First-principles data

Crystal, Space group, Functional, Result
CuIrF₆, "P1̄, No. 2", r2SCAN shifted to the HSE06 gap, computed energy difference ΔE (absorption onset minus band gap) 0.05 eV; threshold energy for direct absorption of 10 per micrometer 2.17 eV; optical absorption coefficient for vertical transitions at a wavelength of 589 nm 0.00 per μm; maximum theoretical PV efficiency for a 0.5-micrometer-thick absorber (direct absorption only) 19.8 %
Tl₃Pr₂AcS₆, "C2/m, No. 12", r2SCAN+rVV10, ΔH_f -1.68 eV atom⁻¹
Ba₃P₂O, "Pbam, No. 55", r2SCAN+rVV10, bulk modulus B 45 GPa
LaMg₂Al, "Cmcm, No. 63", r²SCAN, PDOS(E_F) of lanthanum 5d orbitals per eV per atom of La 0.73; PDOS(E_F) of lanthanum 4f orbitals per eV per atom of La 0.047; PDOS(E_F) of aluminum 3p orbitals per eV per atom of Al 0.20
CdSnSbAs, Cc, r2SCAN+rVV10, ΔH_f -0.11 eV atom⁻¹
Zr₄Cu₃Au, "Pmm2, No. 25", r²SCAN, spin contribution to the total magnetic moment with SOC 0.28 μB per formula unit
Mn₅O₈, "C2/m, No. 12", r2SCAN+U, electron effective mass 3.40 m_e
Ca₂SiO₄ (calcium orthosilicate), "P2₁/c, No. 14", r²SCAN, ratio of bulk modulus to shear modulus 2.16; compressional wave velocity 7.17 km/s; shear-wave speed c_s 3.84 km/s; Debye-averaged speed of sound 4.29 km/s; Debye temperature T_D 537 K; amorphous limit of the lattice thermal conductivity 1.5 W/m·K
Ru₂SnSi, "P4/mmm, No. 123", r²SCAN, principal component of the electric field gradient at the ruthenium site 2.03 ×10²¹ V/m²; η_Q(Ru) 0.00; modulus of the ruthenium nuclear quadrupole coupling e²Qq/h 22.6 MHz; maximum ruthenium nuclear quadrupole resonance (NQR) frequency 6.79 MHz; principal component of the electric field gradient at the tin site -5.37 ×10²¹ V/m²; η_Q(Sn) 0.00
CaIr2GaP, P4/nmm, r²SCAN, shear elastic modulus 57.9 GPa; modulus of elasticity in tension 155 GPa; ν 0.34; crystallographic density D_x 10.4 g/cm^3; bulk modulus 164 GPa; elastic anisotropy index Aᵁ 0.64
B₃N₃Cl₆, "R3, No. 146", r2SCAN+rVV10, computed direct band gap 2.98 eV
Sr3Ni2O6, R-3c, r2SCAN+U, principal component of the electric field gradient at the strontium site -7.34 ×10²¹ V/m²; η_Q(Sr) 0.62; modulus of the strontium nuclear quadrupole coupling e²Qq/h 54.1 MHz; maximum strontium nuclear quadrupole resonance (NQR) frequency 8.74 MHz; principal component of the electric field gradient at the oxygen site 10.3 ×10²¹ V/m²; η_Q(O) 0.52